DFT results

intermetallic PdFe (R-3m) by EAM (force field) → shear modulus (VRH average) 52.84 GPa, isotropic Young's modulus in the Voigt–Reuss–Hill (VRH) scheme 143.8 GPa, elastic tensor component C11 269.6 GPa, elastic tensor component C12 135.7 GPa, elastic tensor component C13 113.7 GPa, elastic tensor component C33 282.4 GPa
Zr₂As₃NS₁₂ (Pm) by PET-MAD-S 1.6 (machine-learned potential) → shear modulus (VRH average) 10.54 GPa, isotropic Young's modulus in the Voigt–Reuss–Hill (VRH) scheme 27.16 GPa, ν_H 0.288, speed of sound (longitudinal, polycrystalline) 3.464 km/s, transverse wave speed c_T in a polycrystalline solid 1.889 km/s, Debye temperature Θ_D from the average sound velocity 214.0 K
strontium beryllium sulfide SrBeS₄ (P2₁/c) by PET-MAD-S 1.6 (machine-learned potential) (remark: doubtful: it relaxed to a cell whose proportions differ from the given one's by over 8%) → shear modulus (VRH average) 17.93 GPa, isotropic Young's modulus in the Voigt–Reuss–Hill (VRH) scheme 45.41 GPa, ν_H 0.266, speed of sound (longitudinal, polycrystalline) 4.373 km/s, transverse wave speed c_T in a polycrystalline solid 2.469 km/s, Debye temperature Θ_D from the average sound velocity 295.6 K
tin(IV) nitride (I-43d) by GGA-PBEsol → shear modulus (VRH average) 39.50 GPa, isotropic Young's modulus in the Voigt–Reuss–Hill (VRH) scheme 101.0 GPa, elastic tensor component C11 97.01 GPa, elastic tensor component C12 65.70 GPa, elastic tensor component C44 72.03 GPa [lab value: Sn3N4 (γ, spinel, Fd-3m): shear modulus 64 GPa (nanoindentation)]
intermetallic Au₃AgSn₄ (R3) by PET-OMAD-S (machine-learned potential) → shear modulus (VRH average) 20.23 GPa, isotropic Young's modulus in the Voigt–Reuss–Hill (VRH) scheme 56.03 GPa, elastic tensor component C11 115.1 GPa, elastic tensor component C12 67.62 GPa, elastic tensor component C13 68.45 GPa, elastic tensor component C33 93.01 GPa
hafnium vanadium oxide HfVO₄ (P2₁/c) by MACE-MPA-0 (machine-learned potential) → shear modulus (VRH average) 95.42 GPa, isotropic Young's modulus in the Voigt–Reuss–Hill (VRH) scheme 249.7 GPa, ν_H 0.308, speed of sound (longitudinal, polycrystalline) 6.995 km/s, transverse wave speed c_T in a polycrystalline solid 3.684 km/s, Debye temperature Θ_D from the average sound velocity 542.5 K
ordered Hf₀.₂₅Ti₀.₇₅N (Pm-3m) by PET-OMAD-S (machine-learned potential) → shear modulus (VRH average) 154.4 GPa, isotropic Young's modulus in the Voigt–Reuss–Hill (VRH) scheme 383.4 GPa, elastic tensor component C11 560.6 GPa, elastic tensor component C12 90.15 GPa, elastic tensor component C44 115.8 GPa
CrTiVN3 (P3m1) by PET-OMat-S (machine-learned potential) → shear modulus (VRH average) 131.4 GPa, isotropic Young's modulus in the Voigt–Reuss–Hill (VRH) scheme 335.1 GPa, elastic tensor component C11 422.1 GPa, elastic tensor component C12 166.9 GPa, elastic tensor component C13 174.2 GPa, elastic tensor component C33 361.1 GPa
ordered PdNiSi₀.₅Ge₁.₅ (Pm) by MACE-MPA-0 (machine-learned potential) → shear modulus (VRH average) 45.37 GPa, isotropic Young's modulus in the Voigt–Reuss–Hill (VRH) scheme 120.9 GPa, ν_H 0.333, speed of sound (longitudinal, polycrystalline) 4.712 km/s, transverse wave speed c_T in a polycrystalline solid 2.360 km/s, Debye temperature Θ_D from the average sound velocity 321.9 K
magnesium lead oxide MgPbO₂ (P4mm) by r2SCAN+rVV10 → shear modulus (VRH average) 16.70 GPa, isotropic Young's modulus in the Voigt–Reuss–Hill (VRH) scheme 43.09 GPa, elastic tensor component C11 125.9 GPa, elastic tensor component C12 94.27 GPa, elastic tensor component C13 15.45 GPa
spinel CdAl2O4 (Fd-3m) by SevenNet-0+D3(BJ) (machine-learned potential) → shear modulus (VRH average) 54.62 GPa, isotropic Young's modulus in the Voigt–Reuss–Hill (VRH) scheme 149.1 GPa, elastic tensor component C11 217.2 GPa, elastic tensor component C12 166.2 GPa, elastic tensor component C44 90.44 GPa, ν_H 0.364
gallium(III) phosphide by r2SCAN+D4 → shear modulus (VRH average) 59.25 GPa, isotropic Young's modulus in the Voigt–Reuss–Hill (VRH) scheme 145.8 GPa, elastic tensor component C11 144.7 GPa, elastic tensor component C12 62.72 GPa, elastic tensor component C44 75.83 GPa [lab value: shear modulus 56.5 GPa, Young's modulus 142.9 GPa (zincblende, isotropic polycrystal average), C11 140.5 GPa (cubic), C12 62.53 GPa (single crystal, 300 K), C44 70.33 GPa (single crystal, 300 K)]
intermetallic Ru₂PtNi₉ (P4/mmm) by PET-OMat-S (machine-learned potential) → shear modulus (VRH average) 87.46 GPa, isotropic Young's modulus in the Voigt–Reuss–Hill (VRH) scheme 229.5 GPa, elastic tensor component C11 273.1 GPa, elastic tensor component C12 171.5 GPa, elastic tensor component C13 167.8 GPa, elastic tensor component C33 274.1 GPa
zirconium silver germanide Zr₃Ag₄Ge₂ (P-62m) by PET-OMat-S (machine-learned potential) → shear modulus (VRH average) 45.77 GPa, isotropic Young's modulus in the Voigt–Reuss–Hill (VRH) scheme 121.1 GPa, elastic tensor component C11 168.7 GPa, elastic tensor component C12 64.93 GPa, elastic tensor component C13 103.2 GPa, elastic tensor component C33 145.2 GPa
GeV2C2Sn (P3m1) by MACE-MPA-0 (machine-learned potential) → shear modulus (VRH average) 26.82 GPa, isotropic Young's modulus in the Voigt–Reuss–Hill (VRH) scheme 74.15 GPa, elastic tensor component C11 156.5 GPa, elastic tensor component C12 105.3 GPa, elastic tensor component C13 80.72 GPa, elastic tensor component C33 119.2 GPa
Ag2AuSn (Pmm2) by MACE-MPA-0 (machine-learned potential) → shear modulus (VRH average) 14.84 GPa, isotropic Young's modulus in the Voigt–Reuss–Hill (VRH) scheme 41.62 GPa, ν_H 0.403, speed of sound (longitudinal, polycrystalline) 2.837 km/s, transverse wave speed c_T in a polycrystalline solid 1.146 km/s, Debye temperature Θ_D from the average sound velocity 143.5 K
scandium indium nitride Sc₅InN₆ (P4/mmm) by PET-OMat-S+D3(BJ) (machine-learned potential) → shear modulus (VRH average) 141.9 GPa, isotropic Young's modulus in the Voigt–Reuss–Hill (VRH) scheme 343.4 GPa, elastic tensor component C11 405.7 GPa, elastic tensor component C12 85.70 GPa, elastic tensor component C13 108.6 GPa, elastic tensor component C33 359.6 GPa
rock-salt RbF (Fm-3m) by MACE-MPA-0 (machine-learned potential) → shear modulus (VRH average) 12.81 GPa, isotropic Young's modulus in the Voigt–Reuss–Hill (VRH) scheme 32.44 GPa, elastic tensor component C11 49.12 GPa, elastic tensor component C12 10.17 GPa, elastic tensor component C44 9.62 GPa, ν_H 0.267 [lab value: shear modulus 12.84 GPa (rock salt, 295 K, Hill average of single-crystal constants, ultrasonic pulse), Young's modulus 33.35 GPa (NaCl structure, polycrystal, 298 K, Voigt-Reuss-Hill average of single-crystal constants, from single-crystal elastic constants), C11 55.2 GPa (NaCl type, single crystal, 298 K), C12 12.5 GPa (rock salt, single crystal), C44 9.5 GPa (rock-salt), Poisson's ratio 0.303 (rock salt, single crystal, 300 K, Hill average from single-crystal constants, ultrasonic pulse)]
intermetallic Pt₂GaAl₂ (P3m1) by MACE-MPA-0 (machine-learned potential) → shear modulus (VRH average) 60.41 GPa, isotropic Young's modulus in the Voigt–Reuss–Hill (VRH) scheme 160.3 GPa, elastic tensor component C11 222.8 GPa, elastic tensor component C12 104.0 GPa, elastic tensor component C13 120.8 GPa, elastic tensor component C33 259.6 GPa
Cr6GaPb (Pm-3) by PET-OMat-S (machine-learned potential) → shear modulus (VRH average) 66.95 GPa, isotropic Young's modulus in the Voigt–Reuss–Hill (VRH) scheme 176.2 GPa, elastic tensor component C11 275.3 GPa, elastic tensor component C12 101.3 GPa, elastic tensor component C44 56.13 GPa, ν_H 0.316
PbSiGe2 (P3m1) by PET-MAD-S 1.6 (machine-learned potential) → shear modulus (VRH average) 29.04 GPa, isotropic Young's modulus in the Voigt–Reuss–Hill (VRH) scheme 74.18 GPa, elastic tensor component C11 94.20 GPa, elastic tensor component C12 37.89 GPa, elastic tensor component C13 28.81 GPa, elastic tensor component C33 120.9 GPa
intermetallic Au₂Ni₃Sn₂ (C2/m) by PET-OMat-S (machine-learned potential) → shear modulus (VRH average) 22.90 GPa, isotropic Young's modulus in the Voigt–Reuss–Hill (VRH) scheme 63.91 GPa
thallium lead iodide (Pm-3m), on the lattice of CsPbI3 by PET-MAD-S 1.6 (machine-learned potential) → shear modulus (VRH average) 5.17 GPa, isotropic Young's modulus in the Voigt–Reuss–Hill (VRH) scheme 13.80 GPa, elastic tensor component C11 34.97 GPa, elastic tensor component C12 3.43 GPa, elastic tensor component C44 1.88 GPa, ν_H 0.335
Ta4InTe4Se4 (F-43m) by MACE-MPA-0 (machine-learned potential) → shear modulus (VRH average) 16.94 GPa, isotropic Young's modulus in the Voigt–Reuss–Hill (VRH) scheme 45.95 GPa, elastic tensor component C11 72.50 GPa, elastic tensor component C12 43.82 GPa, elastic tensor component C44 18.93 GPa, ν_H 0.356
yttrium aluminum nitride YAlN₂ (P-4m2) by MACE-MPA-0+D3(BJ) (machine-learned potential) → shear modulus (VRH average) 25.74 GPa, isotropic Young's modulus in the Voigt–Reuss–Hill (VRH) scheme 72.55 GPa, elastic tensor component C11 236.4 GPa, elastic tensor component C12 94.10 GPa, elastic tensor component C13 129.7 GPa, elastic tensor component C33 123.5 GPa
lanthanum platinum bismuthide (F-43m), on the lattice of LuPtBi by GGA-PBE → shear modulus (VRH average) 45.47 GPa, isotropic Young's modulus in the Voigt–Reuss–Hill (VRH) scheme 122.8 GPa, elastic tensor component C11 218.8 GPa, elastic tensor component C12 96.44 GPa, elastic tensor component C44 37.23 GPa, ν_H 0.351
PdCoGe2 (Pmn21) by MACE-MPA-0 (machine-learned potential) → shear modulus (VRH average) 52.39 GPa, isotropic Young's modulus in the Voigt–Reuss–Hill (VRH) scheme 138.8 GPa
intermetallic FeRhPdNi (Pmmm) by PET-OMat-S (machine-learned potential) → shear modulus (VRH average) 83.28 GPa, isotropic Young's modulus in the Voigt–Reuss–Hill (VRH) scheme 212.5 GPa, ν_H 0.276, speed of sound (longitudinal, polycrystalline) 5.147 km/s, transverse wave speed c_T in a polycrystalline solid 2.863 km/s, Debye temperature Θ_D from the average sound velocity 401.3 K
ordered Cd₀.₅Hg₀.₅Se (P-4m2) by GGA-PBEsol (remark: doubtful) → shear modulus (VRH average) 13.47 GPa, isotropic Young's modulus in the Voigt–Reuss–Hill (VRH) scheme 37.18 GPa, elastic tensor component C11 74.90 GPa, elastic tensor component C12 33.92 GPa, elastic tensor component C13 46.71 GPa, elastic tensor component C33 61.50 GPa
indium(III) nitride (F-43m) by GGA-PBE → shear modulus (VRH average) 51.85 GPa, isotropic Young's modulus in the Voigt–Reuss–Hill (VRH) scheme 136.1 GPa, elastic tensor component C11 158.5 GPa, elastic tensor component C12 102.2 GPa, elastic tensor component C44 77.94 GPa
hafnium molybdenum nitride Hf₃MoN₂ (Amm2) by MACE-MPA-0 (machine-learned potential) → shear modulus (VRH average) 65.30 GPa, isotropic Young's modulus in the Voigt–Reuss–Hill (VRH) scheme 178.7 GPa
β-MgPd₃ by PET-OMat-S (machine-learned potential) → shear modulus (VRH average) 30.36 GPa, isotropic Young's modulus in the Voigt–Reuss–Hill (VRH) scheme 84.34 GPa, elastic tensor component C11 139.0 GPa, elastic tensor component C12 120.3 GPa, elastic tensor component C44 62.99 GPa, ν_H 0.389